Computed values

1. Mg2SnSiP4 in I-4: DFT-PBEsol (remark: doubtful) me* 0.60 m_0
2. Cs2GeF2Cl4 in No. 139: DFT-r2SCAN me* 0.76 m_0